Computed values

oxygen adatom on the (111) surface of iridium by rev-vdW-DF2 => shortest bond from adsorbate O to surface Ir 2.05 Å